DFT results

Crystal, Space group, Functional, Remark, Magnetic moment per atom [μB per atom]
GdO, #156, r2SCAN+rVV10, the magnetic order is undecided, 1.38
Al3CoNb2, #212, r²SCAN, -, 0.00
ThGaO, #166, GGA-PBEsol, the magnetic order is undecided, 0.08
AlOsNF6, C2/m, r2SCAN+rVV10, -, 0.00
HfScAsS2, #166, r2SCAN+D4, -, 0.00
orthorhombic CuS, -, r²SCAN, -, 0.00
InPbTe2, #166, r2SCAN+rVV10, -, 0.00
Mg11Y2Sr3Li2N12, #12, r²SCAN, -, 0.00